Calculated properties

| Crystal | Space group | System | observed | Theory | Remark | Highest phonon wavenumber at q = 0 (without LO–TO splitting) [cm-1] |
|---|---|---|---|---|---|---|
| rhombohedral germanium(II) telluride | - | - | highest zone-centre phonon 140 cm⁻¹ (rhombohedral, A1 mode, Raman) | DFT-PBE | without LO-TO splitting | 143 |
| In2GaAsSb2 | P3m1 | at 3 GPa | - | RPBE | without LO-TO splitting | 211 |